Calculated properties

dissociation of adsorbed CH2CH(CH2)O into adsorbed CH2CH(CH)O and H on Rh(211) by optB88-vdW//rev-vdW-DF2 (remark: the same calculation in rev-vdW-DF2 missed its lab check) => activation energy from the adsorbed reactant 0.40 eV
surface reaction Rh(CH3CH(CH2)CH3)(CO)2(ads) → Rh(CO)2(ads) + CH3CH(CH2)CH3(ads) on RhAl(110) with mixed Al/Rh termination by RPBE//rev-vdW-DF2 => activation energy from the adsorbed reactant 0.71 eV
Si(100)-(2×1), with one F on each dimer atom, etch step (*Si)2(*SiF)Si• + IF5(g) → (*Si)2(*SiF)SiF + IF4(g) (the dangling bond taking F from IF5), 1.18 nm² cell by transition-state theory on r²SCAN+rVV10 (remark: this method missed its lab check on barriers; semilocal DFT tends to lower or remove radicals' barriers) => log10 of the rate of passing over the activation barrier in s⁻¹ per available site, gas reactant at 1 Torr, 250 °C 4.0, log10 of the rate of passing over the activation barrier in s⁻¹ per available site, gas reactant at 1 Torr, 600 °C 3.3, log10 of the unimolecular rate constant in s⁻¹ at 25 °C, adsorbed state to transition state 8.4, log10 of the unimolecular rate constant in s⁻¹ at 250 °C, adsorbed state to transition state 10.5, log10 of the unimolecular rate constant in s⁻¹ at 600 °C, adsorbed state to transition state 11.5
product complex of the gas-phase reaction Hf(CH3O)3Cp + Si(OH)2(OSiH3)2 → Hf(OSi(OH)(OSiH3)2)(CH3O)2Cp + CH3OH, singlet; second reactant: a molecular model of a geminal silanol; surface modeled: silica by PBE0-D3(BJ)//ωB97X-D3(BJ) (remark: not checked against measurements) => ΔH(298 K) relative to separated reactants -76.9 kJ/mol
bixbyite indium sesquioxide, diffusion of interstitial Zn, path: the lowest for long-range travel, charge +2 by DFT-r2SCAN (remark: not checked against measurements) => diffusion barrier 0.43 eV, volume of migration, defined as +∂E_m/∂p 5.7 Å³, strain derivative of the migration barrier for biaxial strain in the (001) plane (tensile positive), minimum over orientations -99 meV/%, biaxial strain sensitivity of the activation energy for migration, (001) plane, tension positive, signed maximum over orientations -22 meV/%, lower limit over orientations of the slope of hopping barrier versus tensile strain, uniaxial loading along [110] -77 meV/%, highest change in migration barrier per unit tensile strain over all orientations, uniaxial stress along [110] 46 meV/%
an isolated pair of neutral Ag and Lu atoms, lowest electronic state found, relative to the separate atoms by scalar-relativistic Hartree-Fock (remark: not checked against measurements) => interatomic potential at 0.9 Å 383.6 eV, interatomic potential at 1 Å 234.5 eV, interatomic potential at 1.1 Å 147.5 eV, interatomic potential at 1.2 Å 94.69 eV, interatomic potential at 1.3 Å 61.63 eV, interatomic potential at 1.4 Å 40.53 eV
the reaction Ir(C2H4)2(Cp)* → Ir(cyclo[CCHCHCHCH])(C2H4)2* + H* on Ir(211) precovered with 5.5 H per nm², 1.82 nm² cell by harmonic transition-state theory on rev-vdW-DF2 (remark: this method missed its lab check on clean surfaces' barriers; may be too fast, as any rise to the separated fragments isn't counted) => log10 of the forward rate constant in s⁻¹ at 200 °C 5.0, log10 of the forward rate constant in s⁻¹ at 300 °C 6.6, log10 of the forward rate constant in s⁻¹ at 400 °C 7.7, decadic logarithm of the reactive sticking coefficient at 300 °C in the absence of blocking by the layer 0.0
decomposition of adsorbed CH3C(C)C(C)CH3 to adsorbed CH3C(C)CCH3 and adsorbed atomic carbon on the Ru(0001) surface by optB88-vdW//rev-vdW-DF2 (remark: not checked against measurements) => reaction energy at infinite separation of the adsorbed species 0.40 eV